Calculated properties

At the WC level, half-Heusler ScNiSb (F-43m) shows a volume of 18.3 A^3/atom. At the r²SCAN level, Fe3Co4 (R3) shows a density of 8.487 g cm⁻³, a mean NN distance of 2.465 Å, a unit cell dimension a of 6.632 Å, a unit cell dimension c of 6.215 Å and a Co-site bond length averaged over the 12 nearest neighbours of 2.511 Å. At the HSE06+BSE level, SrO2 (#139) (at 6 GPa) shows a lowest direct exciton binding energy of 1.441 eV and a refractive index n at 589 nm with electron-hole interaction of 1.895. At the HSEsol+SOC level, ordered TiAuAl0.5In0.5 (#115) shows a computed minimum vertical band gap of 0.872 eV, a hole eff. mass (directional harmonic avg.) of 0.969 m0, an arithmetic mean of the Voigt and Reuss shear moduli of 61.28 GPa, an E_Hill of 160.1 GPa, a C11 of 229.6 GPa and a C12 of 76.24 GPa. According to GGA-PBEsol, SrCaTiO4 (#63) has a bulk modulus B0 of 145 GPa. According to MACE-MPA-0 (machine-learned potential), TiFeGe (#194) (remark: without LO-TO splitting) has a highest-frequency Γ mode without LO–TO splitting of 314 cm-1. According to DFT-LDA, TaTe2 (#205) (remark: doubtful: it includes the strain energy of another functional's geometry) has an energy difference ΔE with respect to the octahedral 1T phase of 356.5 meV per atom. According to MGGAC, NaYSSe (#160) (+4.5% shear strain between [0001] and [1-100]) has a computed minimum vertical band gap of 3.642 eV. According to HSE, Ag3InAl2Se6 (#82) has a computed minimum vertical band gap of 1.795 eV. According to PET-OMAD-S (machine-learned potential), Nb3Ta2Mo2 (R-3m) has an arithmetic mean of the Voigt and Reuss shear moduli of 47.95 GPa, an E_Hill of 132.3 GPa, a C11 of 240.1 GPa, a C12 of 152.1 GPa, a C13 of 155.2 GPa and a C33 of 245.7 GPa. According to GGA-PBEsol, Cu2MnHfS4 (#121) (+2% biaxial strain in the (010) plane) has a largest on-site spin moment of 3.972 μB, an energy relative to the unstrained structure of 4.943 meV per atom and a half-trace of the in-plane stress tensor (compression negative) of 2.071 GPa. According to HISS+SOC, Sr2YO3 (#164) (P-3m1 order with 33% unlike pairs) has a computed electronic band gap of 0.00 eV. At the PET-OMat-S (machine-learned potential) level, MnPt4Ni3 (#139) (remark: without LO-TO splitting) shows a highest-frequency Γ mode without LO–TO splitting of 248 cm-1. At the PET-OMat-S (machine-learned potential) level, Hf8NiAu3 (#123) shows a bulk modulus B0 of 128 GPa. At the WC level, AlB4NAs4 (#160) (at 5 GPa) (remark: doubtful) shows a density of states within about 0.2 eV of the Fermi energy of 0.127 states/eV per atom. According to r²SCAN, Ga2B3N5 (#8) (-0.75% biaxial strain in the (010) plane) has a volume of 7.8 A^3/atom. At the r²SCAN level, Ti2MnCoSb2 (#160) (remark: doubtful) shows a volume of 18.0 A^3/atom. At the GGA-PBEsol level, Ca2MgTl4Al2 (#2) (P-1 order with 67% unlike pairs) shows a density of 7.281 g cm⁻³, a mean NN distance of 2.923 Å, a unit cell dimension a of 6.103 Å, a lattice constant b of 8.483 Å and a unit cell dimension c of 9.284 Å. According to MACE-MPA-0 (machine-learned potential), AlPd3 (#221) has an enthalpy of formation of -0.61 eV atom⁻¹. Measurements on TiO2 (phase not stated) find a density of 4.26 g/cm³. According to GGA-PBEsol, TiO2 (#227) has a density of 1.826 g cm⁻³, a mean NN distance of 1.807 Å, a unit cell dimension a of 8.344 Å and a Ti-site bond length averaged over the 4 nearest neighbours of 1.807 Å. According to TASK, Hf2Sn3S4Se6 (#156) (-1.5% biaxial strain in the (0001) plane) has a hole eff. mass (directional harmonic avg.) of 0.322 m0. At the vdW-DF-C09 level, Pd2CuAl (#123) (on the lattice of Pd2CuIn) shows a density of states within about 0.2 eV of the Fermi energy of 0.214 states/eV per atom and a mean Fermi velocity ⟨vF⟩ of 5.488 10⁵ m/s. According to r²SCAN+D3(BJ), monoclinic benzene (C6H6) (+3% biaxial strain in the (001) plane) (remark: doubtful) has a hole eff. mass (directional harmonic avg.) of 2.618 m0. At the GGA-PBEsol level, Ba2AlSiP (#11) shows a lowest q = 0 optical phonon frequency ν_opt (minus sign if imaginary) of 49.79 cm-1. According to HSE, YHfPt6 (#123) has a computed electronic band gap of 0.00 eV. According to HSE, Mn3Cu2IrSi6 (#12) has an elastic Debye temperature θD of 355.8 K. At the r²SCAN level, Mg2Hg3Zn2Te7 (R3m) shows an electron band mass of 0.06 m0. At the OFR2 level, NiVGe (#139) (remark: doubtful: it includes the strain energy of another functional's geometry) shows an enthalpy of formation of -0.22 eV atom⁻¹. According to PET-OMat-S (machine-learned potential), MnFePdNi (#47) has a bulk modulus B0 of 91 GPa. According to DD-r²SCANH, CH4N2Se (#113) (+2% biaxial strain in the (001) plane) has a computed minimum vertical band gap of 6.607 eV. According to GGA-PBEsol, HfMo6P4 (#187) (remark: without LO-TO splitting) has a highest-frequency Γ mode without LO–TO splitting of 429 cm-1. At the DD-PBE0 level, TlCaF3 (#221) shows a threshold energy for strong absorption (10 per micrometer) of 7.411 eV, a R(589 nm) of 5.288 %, a refractive index at 589 nm of 1.597, a k (589 nm) of 0.000, a refractive index at 193 nm of 1.841 and a k (193 nm) of 0.000.